Calculated properties

crystal, symmetry, method, shear modulus [GPa], Young's modulus [GPa]
Sn₂Ir₃O₁₀, "Cmmm, #65", r2SCAN, 101, 268